Simulation summary

Crystal, Space group, System, Functional, Volume [Å³ per atom]
GdTa0.75Nb0.25O4, C2/c, random alloy, r²SCAN, 12.7